DFT results

Within TASK, a regular Si–Si bond with 2 extra Cl near the interface of Si(001) capped by SiO₂ (model 2) (z = 1.9 Å into Si, with z = 0 at interface 1) (remark: one site in one model; a metastable level in HSE06; the defect moves or rebonds away from this site; its depth differs with its charge; the same calculation in HSE06 missed its lab check) is found to have an ε(0/-1) − E_VBM, Si of 0.95 eV. nitrogen vacancy near the Si₃N₄/Si(111) interface (site in the amorphous Si₃N₄ film, 4.5 Å off interface 1, CN = 3 (Si)) was studied in HSE (remark: one site in one model; one charge is only metastable; this method missed its lab check), where its ε(0/-1) − E_VBM, Si equals -0.43 eV, its distance of the (0/-1) trap level below EC of Si equals 1.55 eV, its ε(0/-1) − E_VBM, a-Si₃N₄ equals 1.04 eV and its CTL (0/-1) depth below the a-Si₃N₄ CBM equals 3.40 eV. Within r²SCAN, H_i in the interfacial region of HfSiO₄ on Si(001) (lower Si(001)/a-HfSiO₄ interface 2, 0.2 Å into the HfSiO₄, coordinated to 1 O at q = +1, to 1 Si at q = -1) (remark: one site in one model; the same calculation in HSE06 missed its lab check) is found to have an ε(0/-1) − E_VBM, Si of 0.48 eV. Within r²SCAN, interstitial O near the interface of Hf₀.₅Zr₀.₅O₂/SiO₂ on Si(001) (lower Si(001)/SiO₂ interface 4, 0.1 Å into the Si, charge 0 bonded to 2 Si, charge -2 bonded to 2 Si) (remark: one site in one model; one charge is only metastable; the defect moves or rebonds away from this site; not converged with the cell's size; its depth differs with its charge; the same calculation in HSE06 missed its lab check) is found to have an ε(0/-2) − E_VBM, Si of 1.72 eV and an ε(-1/-2) − E_VBM, Si of 1.64 eV. Within r²SCAN, V_Si near the Si₄O₅N₂/Si(001) interface (z = 3.4 Å into Si, with z = 0 at interface 1) (remark: one site in one model; one charge is only metastable; a nearby site is lower; a lower state of another sort isn't counted; the same calculation in HSE06 missed its lab check) is found to have an ε(+2/+1) − E_VBM, Si of -0.25 eV and an ε(-1/-2) − E_VBM, Si of 0.82 eV. V_Si near the Al₂O₃/Si(001) interface (1.8 Å into the Si from interface 2, the lower (001) face of Si against Al2O3, at a site bonded to 4 Si) was studied in TASK (remark: one site in one model; a nearby site is lower; a lower state of another sort isn't counted; the defect moves or rebonds away from this site; includes a wider rearrangement of the stack; the carrier is trapped on other atoms nearby; the same calculation in HSE06 missed its lab check), where its ε(0/-1) − E_VBM, Si equals 0.93 eV.